Within rev-vdW-DF2//r2SCAN+rVV10, the reaction MoCl5 → MoCl4* + Cl* at a full inhibitor layer of octylphosphonic acid (bound by OctPO3H2 → PC8H18O3* + ½ H2; 5.0 per nm²) on bare TiN(100) (1.78 nm² cell) (remark: not checked against measurements; an unconfirmed saddle; the adsorbed precursor is ionized, so this holds only at about one per cell) is found to have an activation energy from the adsorbed state of 1.31 eV.

Within optB88-vdW//r2SCAN+rVV10, the reaction SiMe2(NMe2)2 → SiMe2(NMe2)* + NMe2* (with one of the surface's OH pulled off it and onto the Si in the product's settled form, so that the unit has no bond to the surface; SiMe2(NMe2)2 = bis(dimethylamino)dimethylsilane) on a-Al2O3 with an OH site density of 7.2 sites/nm² (surface cell area 1.11 nm²) (remark: r2SCAN+rVV10 missed its lab check on barriers; one patch of a glass that a learned potential made; other bonds change too; the saddle covers only part of the step; the slab has a lower form) is found to have an activation energy from the adsorbed state of 1.80 eV and an apparent activation energy relative to the separated reactants of 0.23 eV.